Computed values

crystal	space group	system	functional	remark	result
CuAu5	-	film, in (100) orientation,, approximately 10 Å thick, with Pd on the outermost Au sites	DFT (r2SCAN)	-	electron work function 4.92 eV
TiZrI4	Cm	nanosheet, 2-layer stack	DFT (LDA)	doubtful	ionisation energy 3.99 eV
ZnAuSrSi2	I-4m2	(1 0 0) surface, 4.3 Å thick	SevenNet-l3i5 (machine-learned potential)	-	surface energy per unit area 0.62 J m⁻²
Cu3Pt4Cr	C2/m	point defect Au_{Cu} (next to 4 Cr and 8 Pt), 1/12 substitution	DFT (PBEsol)	-	energy of substitution 0.68 eV